Simulation summary

reaction Al(hfac)(CH3)2* → Al(CH3)2* + hfac* on Al/Cu-terminated η2-CuAl(001) (axes b < c < a), hfac: hexafluoroacetylacetonate; RPBE//rev-vdW-DF2 (remark: this method puts whole depositions too far uphill); reaction energy relative to isolated adsorbed species, without coadsorbate interactions 0.49 eV